First-principles data

Compound, Space group, System, Theory, Remark, Result
gaseous Te(SiMe3)⁺, -, cation of: (trimethylsilyl)tellurium, ωB97M-V//ωB97X-D3(BJ), -, multiplicity of the electronic ground state 3
MoOI3 adsorbed on Mo(321), -, -, r²SCAN+rVV10//rev-vdW-DF2, "the same calculation in rev-vdW-DF2 missed its lab check on binding energies; a pose with a barely broken bond is lower; some starts fell apart, so it may be short-lived", "ΔG_ads (harmonic approximation, 200 °C, 10 Pa) -6.56 eV; ΔG_ads (harmonic approximation, 300 °C, 10 Pa) -6.24 eV; ΔG_ads (harmonic approximation, 400 °C, 10 Pa) -5.93 eV"
process WF3Cl3(g) + e⁻ → WF2Cl3(g) + F⁺(g) + 2e⁻, -, -, PBE0-D3(BJ)//ωB97X-D3(BJ), not checked against measurements, thermodynamic threshold (T = 0 K) 21.46 eV
RuAl (ruthenium aluminide), Pm-3m, "bound N–vacancy pair, with the vacancy on the Ru site,, N coordination: 2 Al + 3 Ru", RPBE on rescaled r²SCAN geometries, not checked against measurements, "interstitial N–vacancy binding energy without zero-point correction (positive = attractive) 0.36 eV; energy released when the vacancy captures an interstitial N atom (positive if exothermic, with r²SCAN zero-point correction) 0.36 eV"
"Si0.5Ge0.5(100) passivated with OH on the Si end and H on the Ge end of every dimer, switching sides from one dimer to the next in the row", -, "C atom (in C2H6In; bonded to 3 H and In; one of 2 alike) of reacted InMe3 (split into C2H6In (on Ge and O) and CH3 (on Si)), θ = 0.82 nm⁻²", HSE06 ΔSCF on r²SCAN+rVV10 geometries, not checked against measurements; one random arrangement of the alloy; other products may be lower, C 1s core-level shift relative to C bonded to 3 H and In in gas-phase InMe3 -1.42 eV
amorphous Hf2Si2O5N2, -, "reaction Hf-O + HF → Hf-F + H-O of one molecule with one Hf-O bond, at one 1.89 Å bond picked as typical, with the attacked Hf bonded to 3 O and 2 N, and the leaving O to 1 Si and 1 Hf at an angle of 157° to the bond, at the transition state", r²SCAN+rVV10, a learned potential made the glass; the attacked bond doesn't fully break, q_Bader(attacked Hf) 2.58 e; AIM charge on the departing oxygen atom -1.44 e; Bader charge of the fluorine from the molecule -0.76 e; Bader charge q(H) of the transferred atom 0.68 e
periodic (111) heterostructure of alternating SrTiO3 and SrZrO3 perovskite layers, -, "alternating 1 and 1 cation planes, zero stress", LDA, not checked against measurements, relative energy ΔE referenced to 0.5 perovskite SrTiO3 and 0.5 perovskite SrZrO3 70.1 meV per formula unit
InSb (indium antimonide), F-43m, "APB on (110), offset in-plane from the ideal structure, fixed normal stress giving 3% elongation along the normal, incl. work against it, fault separation d = 31 Å", HSE06 on r²SCAN geometries, not checked against measurements; the cell has little or no gap, computed band gap of the perfect crystal 0.054 eV
gas-phase silylation Ir(acac)(cod) + Si2H6 → Ir(SiH3)(cod) + SiH3OC(CH3)(CHC(CH3)(O)), -, "acac: acetylacetonate, cod: 1,5-cyclooctadiene", PW6B95-D3(BJ)//ωB97X-D3(BJ), not checked against measurements; a far lower saddle may exist, "TS enthalpy at 298 K relative to separated reactants (singlet pathway, step 2 of 2) 22.3 kJ/mol"
bare tungsten(110), -, "tetrakis(dimethylamido)hafnium adsorbed on a full inhibitor layer of butyl(dimethylamino)dimethylsilane (bound by SiMe2(nBu)(NMe2) → SiC8H20N* + ½ H2; 2.0 per nm²), A = 1.48 nm² per cell", rev-vdW-DF2//r²SCAN+rVV10, not checked against measurements, "molecular E_ads, negative for exothermic adsorption -0.81 eV"
substitutional N on the O site in amorphous In-Zn-O (In:Zn = 5:1), -, "at an O site originally bonded to Zn at 2.04 Å, In at 2.27 Å, In at 2.32 Å, In at 2.43 Å, In at 2.53 Å", HSE06, "a learned potential made the glass; not checked against measurements, and a related check on crystals missed; the RPA puts such levels lower in energy; one site in one model", trap depth Ec − Et (+/-) 0.30 eV
amorphous In-Ga-Zn oxide (In:Ga:Zn = 3:1:1), -, "O atom (neighbours Zn at 2.09 Å (which has 4 O), In at 2.14 Å (4 O), In at 2.15 Å (6 O), In at 2.33 Å (5 O); 2.88 Å from the defect) at an O vacancy (charge +1; the missing O was bonded to 4 In; nearest metals In at 2.1 Å, In at 2.2 Å, In at 2.5 Å, In at 2.6 Å and In at 3.6 Å)", r2SCAN, not checked against measurements; a learned potential made the glass; the structure isn't a minimum in HSE06; this form is never the stable one in HSE06, ¹⁷O isotropic hfcc -35.1 MHz; ¹⁷O hyperfine coupling Axx (smallest-magnitude principal value) -23.8 MHz; principal ¹⁷O HFCC (middle in magnitude) -24.1 MHz; ¹⁷O hyperfine principal value (largest in magnitude) -57.4 MHz
"(010) surface of fluorinated β-Ga2O3, 11.6 F atoms/nm²", -, "reaction Ga* + 3 F* + CH3COOH(g) → Ga vacancy + GaF2(CH3COO)(g) + HF(g) at a top Ga atom (originally bonded to 3 F and 2 O), surface area of 1.37 nm² per cell", rev-vdW-DF2//r²SCAN+rVV10, "r2SCAN+rVV10 missed its lab check on which materials etch; the surface is metastable, as it has a lower form", overall ΔE per removed atom 3.49 eV
a-HfO2 slab with 6.7 surface OH per nm², -, "reaction O-H* + Hf(NEtMe)4 → O-Hf(NEtMe)3* + HNEtMe (Hf(NEtMe)4 = tetrakis(ethylmethylamido)hafnium) at a full inhibitor layer of (dimethylamino)trimethylsilane (bound by SiMe3(NMe2) + H* → SiC3H9* + C2H7N; 2.5 per nm²), less one molecule per cell,, A = 1.19 nm² per cell", HSE06-D3(BJ)//r²SCAN+rVV10, not checked against measurements; one patch of a glass that a learned potential made; the top may be a constrained point on the way into the layer, "ETS − E(separated reactants) -0.74 eV; inhibitor-induced shift in transition-state energy (inhibited minus uninhibited surface, each at its best site) 1.45 eV"
InGaZnO4 (IGZO), P2/m, "Al–Si defect pair (Al(Ga)–Si(Ga)), Ga and Zn ordered in rows, charge +1, C1 but nearly Cs symmetry, local vibrational mode: the 3rd highest of 6", r2SCAN, -, normalized kinetic energy distribution (KED) weight in the mode for a neighboring O atom 1.67 Å away from the defect's Si 0.62; mode kinetic energy fraction on the defect Si 0.16; normalized kinetic energy distribution (KED) weight in the mode for a neighboring O atom 1.74 Å away from the defect's Al 0.05; mode kinetic energy fraction on the defect Al 0.04; fractional contribution to the mode's kinetic energy from the larger contributor of 2 oxygen atoms 1.66 Å from the defect's silicon 0.04; proportion of the vibrational mode's kinetic energy carried by an O neighbour 1.66 Å away from the Si of the defect (lesser share of 2 such neighbours) 0.04
AlP, F-43m, "S on P's site at the intrinsic stacking fault on (111), charge +1", HSE06 on r²SCAN geometries (VASP), not checked against measurements; uncertain by about 0.005 eV from the potential step across the fault, "dopant segregation energy at the site closest to the fault plane, taken from the side of the polar fault with the lower dopant energy, negative values meaning segregation is favored 0.045 eV; minimum segregation energy over sites near the planar fault, for the side of the polar fault on which the defect has the lower energy, negative if bound to the fault -0.001 eV"
wurtzite Al0.75Sc0.25N with Gd on 12.5% of the cation sites, -, "stress-free, one quasi-random Al30Sc12Gd6N48 cell, lowest unconstrained path found for polarization reversal in 48 formula units", r²SCAN+rVV10, 4f levels left out, average volume per cation in the transition-state structure 24.54 Å³; c/a ratio at the saddle point 1.531; computed band-gap energy (at the transition state) 3.09 eV
2H-aluminum nitride, -, "C–H defect pair (C(N)–H(i)), charge +1, spin 1/2, about Cs symmetry, nucleus: C with 1 H at 1.10 Å and 4 Al at 2.00 to 2.22 Å, part of the defect and with the most spin", DD-PBE0 on HSE06 geometries, -, isotropic ¹³C hyperfine coupling constant 38.4 MHz; ¹³C anisotropic hyperfine parameter b (A∥ = a + 2b) 55.2 MHz; ∫(ρ↑ − ρ↓) dV over the atom's Voronoi cell 0.556 electrons
a-SiO2 slab with 4.1 surface OH per nm², -, "reaction O-H* + MoO2Cl2 → O-MoO2Cl* + HCl at a full inhibitor layer of pinacolborane (bound by HBpin + H* → BC6H12O2* + H2; 2.8 per nm²), at a gas pressure of 10 Pa, in a 1.45 nm² simulation cell", transition-state theory on optB88-vdW//r²SCAN+rVV10, not checked against measurements; one patch of a glass that a learned potential made; the reference layer relaxed to a lower form; the slab has a lower form; with estimated vibrations, "Ea(from adsorbed state, 400 °C) in the Arrhenius rate law 1.75 eV; log10 of the first-order rate constant for reaction of the adsorbed species, in s⁻¹, at 400 °C -0.8; base-10 logarithm of the reverse rate coefficient in s⁻¹ at 400 °C 11.8; log10 of the reactive sticking probability at 400 °C -13.8"
C54 TiSi2(001) with one adsorbed C atom per cell, -, "157 Å² surface cell, with a the shortest axis and c the longest", PBEsol + Boltzmann transport, the same calculation in r2SCAN missed its lab check on pure metals; the bare face reconstructs in this cell, "complement of the specularity parameter, 1 - p (0 for specular scattering) 0.471; excess resistivity × film thickness per surface, thick-film limit, mean over current directions 7.77 μΩ cm nm; resistivity size-effect coefficient per surface, Δρ × t, thick-film limit, transport along [100] 7.94 μΩ cm nm; resistivity size-effect coefficient per surface, Δρ × t, thick-film limit, transport along [010] 7.60 μΩ cm nm; non-specular (diffuse) scattering cross section per defect 35.4 Å²; Δ(ρt) relative to the clean surface, per defect per nm² 5.83 μΩ cm nm"
near-interface H interstitial in Si4O5N2/Si(001), -, "0.5 Å into Si from interface 2, 1 N bond(s) at q = +1, 1 Si bond(s) at q = -1", r2SCAN, one site in one model; one charge is only metastable; its depth differs with its charge; the same calculation in HSE06 missed its lab check, (+1/0) charge transition level above the Si VBM 1.11 eV; (+1/-1) charge transition level above the Si VBM 0.80 eV
gas-phase dissociative ionization e⁻ + AsH2Me → AsH2⁺ + CH3 + 2 e⁻, -, -, PBE0-D3(BJ)//ωB97X-D3(BJ), not checked against measurements, thermodynamic threshold (T = 0 K) 12.11 eV
subsurface interstitial C under the Si-terminated PtSi(011) surface, -, "axes b < a < c, 1.3 C atoms/nm², most stable site 2.37 to 4.73 Å deep", rev-vdW-DF2, -, vertical position of C above the clean surface's outermost atoms -4.66 Å; d_min(C–Si) 1.83 Å; d_min(C–Pt) 2.06 Å; net Bader charge of C -1.98 e
SiF4* on Co/Si-terminated CoSi2(110), -, -, detailed balance with unit sticking on optB88-vdW//rev-vdW-DF2, the same calculation in rev-vdW-DF2 missed its lab check on binding energies, lg(k_des/s⁻¹) at T = 200 °C 12.2; lg(k_des/s⁻¹) at T = 300 °C 12.6; lg(k_des/s⁻¹) at T = 400 °C 12.8
(110)-oriented silicon with hydrogen surface termination outside the reaction site, -, "band of the symmetric Si-H stretch of SiH2 bonded to C and Si (one mode per cell) at the reacting site before the step SiH2CH3* → SiH* + CH4(g) (at two bonded surface atoms (Si-SiH2CH3 and Si-H)), in-plane cell area of 1.3 nm²", PBEsol, "not checked against measurements; rough, from few k-points", in-plane infrared intensity Ix + Iy per cell 170 km/mol
a-InZnO (In:Zn = 2:1), -, "O atom (bonded to 2 In and 2 Zn at 1.92 to 2.39 Å), pristine structure from quench run 1", LAK on r²SCAN geometries, such values missed their lab check; a learned potential made the glass, oxygen-17 quadrupolar coupling C_Q 1.30 MHz
(010) face of Hf0.5Zr0.5O2 in the monoclinic P21/c phase, -, "with water at a chemical potential of -1.0 eV from a free molecule's energy at 0 K, lowest termination found", r²SCAN+rVV10, this method missed its lab check, surface energy 1.04 J/m²
ReYB4, Pbam, "relaxed using the r2SCAN functional, c the shortest axis and b the longest", r²SCAN + spin-orbit coupling + Boltzmann transport with a constant mean free path, the same calculation in r2SCAN missed its lab check; the mean Hall coefficient's sign depends on the scattering that is assumed, apparent carrier conc. n_Hall at 295 K (from magnitude of avg. RH) 6.13 ×10²² cm⁻³; Hall mobility per nm of mean free path at 295 K 0.326 cm2/V·s
Cu2O(100) with 5.6 bridging OH per nm² (a model of copper's native oxide), -, "reaction OH* + Hacac → acac* + H2O (Hacac = acetylacetone (enol)), 1.43 nm² cell, gas at 10 Pa", transition-state theory on HSE06-D3(BJ)//r²SCAN+rVV10, r2SCAN+rVV10 missed its lab check on sticking probabilities, "log10 of the net rate per site in s⁻¹ at 150 °C, for this reaction in the absence of competing ones -2.9; log10 of the net rate per site in s⁻¹ at 250 °C, for this reaction in the absence of competing ones -2.5; log10 of the net rate per site in s⁻¹ at 350 °C, for this reaction in the absence of competing ones -2.1; log10 of the net rate per site in s⁻¹ at 450 °C, for this reaction in the absence of competing ones -1.9"
"isolated Ru atom on defective free-standing ML 1T-PtSe2 (one V_Se, upper Se sublayer)", -, "relaxed adsorption configuration, approached from below", r²SCAN+rVV10, this method missed its lab check, out-of-plane position relative to the sheet centre plane -2.77 Å
"near-interfacial V_O defect with one F atom added, a-HfO2 on a-InGaZnO4", -, "within non-crystalline InGaZnO4, 1.0 Å from interface no. 1", HISS, one site in one model; one charge is only metastable; the glass itself may hold the carrier; includes a wider rearrangement of the stack; the same calculation in HSE06 missed its lab check, "E(+1/-1) − EV, with EV of amorphous InGaZnO4 4.40 eV"
4H-SiC, P63mc, "Na on Si's site, 4H polytype, quasi-cubic (k) Si site, neutral, 3 unpaired electrons, 1e20 defects/cm³, 300 K, relaxation-time approximation", r²SCAN + T-matrix and Boltzmann transport, this method missed its lab check; leaves out scattering by the defect's spin or reorientation; the change in the bonds probably reaches beyond the atoms calculated, ν at 50% cumulative κL 2.6 THz; phonon MFP at 50% thermal conductivity accumulation 1500 nm